Q: What does r²SCAN give for MgCd3S2Se2 [R3m] (remark: without LO-TO splitting)?
A: The top optical phonon is 321 cm-1.

Task: estimate the PET-MAD-S 1.6+D3(BJ) (machine-learned potential) result for CuAgCs$_2$Br$_6$ [I4/mmm] (remark: without LO-TO splitting).
Answer: top optical phonon 247 cm-1

Q: What does SevenNet-l3i5 (machine-learned potential) give for RuNi6Cu5 [Immm] (remark: without LO-TO splitting)?
A: The top optical phonon is 270 cm-1.

Q: What does MACE-MPA-0 (machine-learned potential) give for In$_2$CuCoNi$_2$ [P3m1] (remark: without LO-TO splitting)?
A: The top optical phonon is 216 cm-1.

Q: What does PET-OMAD-S (machine-learned potential) give for AlIn$_3$As$_2$Sb$_2$ [P3m1] (remark: without LO-TO splitting)?
A: The top optical phonon is 332 cm-1.

Q: What does GGA-PBEsol give for BiSnRb [P6$_3$mc] (remark: without LO-TO splitting)?
A: The top optical phonon is 148 cm-1.

Task: estimate the SevenNet-0 (machine-learned potential) result for InB$_5$P$_3$As$_3$ [Cm] (remark: without LO-TO splitting).
Answer: top optical phonon 655 cm-1

Task: estimate the GGA-PBEsol result for Li2ZnTi3O8 [P213] (+1.6% biaxial strain in the (001) plane, other dimensions held) (remark: without LO-TO splitting).
Answer: top optical phonon 704 cm-1

Task: estimate the PET-OMAD-S (machine-learned potential) result for ZrPbSe$_3$ [Pnma] (remark: without LO-TO splitting).
Answer: top optical phonon 243 cm-1

Task: estimate the MACE-MPA-0 (machine-learned potential) result for Ga$_3$Co$_7$ [C2/m] (remark: without LO-TO splitting).
Answer: top optical phonon 254 cm-1

Task: estimate the DFT-LDA result for InBiF$_6$ [R$\bar{3}$] (remark: without LO-TO splitting).
Answer: top optical phonon 540 cm-1

Q: What does GGA-PBEsol give for HfAc$_2$N$_2$Se$_2$ [I4/mmm] (remark: without LO-TO splitting)?
A: The top optical phonon is 497 cm-1.